MgFe6GaGe5 in P-6m2
functional: DFT-PBE
lattice parameter along the a axis: 5.011 Å
lattice parameter c: 8.122 Å

fluorite-type PtGa2 in Fm-3m
functional: DFT (LDA)
wavenumber of the lowest-lying optical phonon at the Brillouin zone centre (negative if imaginary): 171.7 cm⁻¹